First-principles data

Within B3LYP, monoclinic ordered Ag₂Te₀.₅Se₀.₅ (P2₁) (remark: doubtful: it includes the strain energy of another functional's geometry) is found to have an E_mix (ref. Ag₂Te and Ag₂Se, both P212121) of 3.105 meV atom⁻¹.